Calculated properties

* Ge2PdPt7Si6 (space group Pm), neutral platinum self-interstitial (Pt_i), 32-atom simulation cell: r2SCAN meta-GGA largest host-atom relaxation distance 0.399 Å
* Ni6InSn (space group P-6m2), neutral C interstitial, 24-atom cell: r2SCAN meta-GGA largest host-atom relaxation distance 0.080 Å
* Ru3Si2V (space group P4/mmm), neutral ruthenium vacancy defect (Va_Ru) (14-fold site), 24-atom simulation cell: r2SCAN meta-GGA largest host-atom relaxation distance 0.107 Å
* N2Ti4Zn (space group Cmcm), neutral oxygen at an interstitial site (O_i), 42-atom simulation cell: r2SCAN meta-GGA largest host-atom relaxation distance 0.142 Å
* Ge5Si8Sn (space group R3m), neutral germanium self-interstitial (Ge_i), 42-atom simulation cell: r2SCAN meta-GGA largest host-atom relaxation distance 1.733 Å
* LaTiO3 (space group R-3c), neutral O vacancy, 30-atom cell: DFT (PBEsol) largest host-atom relaxation distance 0.222 Å
* BiNbTi6 (space group Amm2), neutral helium at an interstitial site (He_i), 32-atom simulation cell: r2SCAN meta-GGA largest host-atom relaxation distance 0.191 Å
* B2BaO6Sc (space group R-3), neutral scandium self-interstitial (Sc_i), 30-atom simulation cell: DFT (PBEsol) largest host-atom relaxation distance 0.949 Å
* Al4As3N (space group C2), neutral aluminum self-interstitial (Al_i), 48-atom simulation cell: DFT (PBEsol) largest host-atom relaxation distance 1.879 Å
* Bi2CuY6 (space group P31m), neutral bismuth self-interstitial (Bi_i), 27-atom simulation cell: r2SCAN meta-GGA largest host-atom relaxation distance 2.486 Å
* Hg19Rb5 (space group I4/m), neutral mercury self-interstitial (Hg_i), 24-atom simulation cell: r2SCAN meta-GGA largest host-atom relaxation distance 0.916 Å
* Sc5Ir3 (space group P63/mcm), neutral O interstitial, 32-atom cell: r2SCAN meta-GGA largest host-atom relaxation distance 0.211 Å
* MnPPd (space group P-62m), neutral hydrogen at an interstitial site (H_i), 27-atom simulation cell: DFT (PBEsol) largest host-atom relaxation distance 0.136 Å
* GaHf3N (space group Cmcm), neutral hafnium vacancy defect (VHf) (15-fold site), 30-atom simulation cell: r2SCAN meta-GGA largest host-atom relaxation distance 0.208 Å
* CaMg2S3 (space group P-3m1), neutral magnesium self-interstitial (Mg_i), 24-atom simulation cell: r2SCAN meta-GGA (remark: doubtful: the result may have an error that comes from the set-up or the analysis) largest host-atom relaxation distance 1.546 Å
* O8TiVW2 (space group Imm2), neutral oxygen self-interstitial (O_i), 36-atom simulation cell: r2SCAN meta-GGA largest host-atom relaxation distance 0.720 Å
* Ga2Na2O2SSe (space group Pm), neutral selenium vacancy defect (VSe), 32-atom simulation cell: HSE06 hybrid DFT largest host-atom relaxation distance 0.476 Å
* BaSr2Zn (space group C2/m), neutral O interstitial, 32-atom cell: r2SCAN meta-GGA largest host-atom relaxation distance 0.339 Å
* Ag5Mg6Sn (space group C2/m), neutral magnesium vacancy defect (VMg) (14-fold site), 24-atom simulation cell: r2SCAN meta-GGA largest host-atom relaxation distance 0.413 Å
* Ga6P3As2Sb (space group Pmm2), neutral Sb interstitial, 24-atom cell: r2SCAN meta-GGA largest host-atom relaxation distance 1.964 Å
* BaCrSeO6 (space group C2), neutral O interstitial, 27-atom cell: r2SCAN meta-GGA largest host-atom relaxation distance 1.069 Å
* CsRbSeTe (space group P3m1), neutral tellurium self-interstitial (Te_i), 36-atom simulation cell: DFT (PBEsol) largest host-atom relaxation distance 2.541 Å
* CsCuS (space group Cmcm), neutral copper vacancy defect (VCu), 36-atom simulation cell: r2SCAN meta-GGA largest host-atom relaxation distance 0.281 Å
* AgC2K (space group P4/mmm), neutral potassium self-interstitial (K_i), 32-atom simulation cell: r2SCAN meta-GGA largest host-atom relaxation distance 1.492 Å
* Mn3Nb6O11 (space group P-3m1), neutral argon at an interstitial site (Ar_i), 40-atom simulation cell: r2SCAN meta-GGA (remark: not the ground state) largest host-atom relaxation distance 1.767 Å
* CsSn2Br5 (space group Fmmm), neutral Br interstitial, 32-atom cell: r2SCAN meta-GGA largest host-atom relaxation distance 1.050 Å
* La2Ni3RhSi4 (space group P-4m2), neutral lanthanum self-interstitial (La_i), 30-atom simulation cell: r2SCAN meta-GGA (remark: doubtful: the result may have an error that comes from the set-up or the analysis) largest host-atom relaxation distance 2.178 Å
* UFe2B6 (space group Immm), neutral B interstitial, 27-atom cell: DFT (PBEsol) largest host-atom relaxation distance 0.509 Å
* Cs2NaYCl6 (space group Fm-3m), neutral H interstitial, 30-atom cell: DFT (PBEsol) largest host-atom relaxation distance 0.167 Å
* As5In8N3 (space group Pmm2), neutral indium vacancy defect (VIn) (site 5 of 5), 32-atom simulation cell: r2SCAN meta-GGA largest host-atom relaxation distance 0.750 Å
* ISbZn (space group Cmcm), neutral zinc self-interstitial (Zn_i), 30-atom simulation cell: r²SCAN+D3(BJ) largest host-atom relaxation distance 0.466 Å
* Pd4Sb4Zr3 (space group P1), neutral zirconium self-interstitial (Zr_i), 33-atom simulation cell: r2SCAN meta-GGA largest host-atom relaxation distance 0.157 Å